Formula  Space group  Case  Functional  Result
BaHSCl  P63mc  -  DFT-HSE06  formation energy -1.66 eV atom⁻¹
In3BN4  P-43m  P = 9 GPa  DFT-HSE06  calculated minimum direct band gap 1.601 eV
TaB2F8  C2/m  -  r2SCAN+rVV10  lowest Γ-point phonon frequency excluding acoustic modes (imaginary reported as negative) 55.62 cm-1
TaNb3B3C  Cm  -  N12  volume per atom 11.0 A^3/atom
PtCa2H4  I4/mmm  -  r2SCAN+SOC  volume per atom 12.2 A^3/atom
Al4N3P  P3m1  -  DFT-HSE06  calculated band gap Eg 0.00 eV
InScAg2S4  I-4  [001], [100] shear strain component = +1.2%  DFT-r2SCAN  mean nearest-neighbour (NN) spacing 2.482 Å; min. In–1NN distance 2.472 Å; d_max from In to its first coordination shell 2.474 Å
In2Ni3Ge  P6/mmm  constrained to the Ni3In2Sn lattice  r2SCAN+rVV10  net magnetization 0.11 μB per atom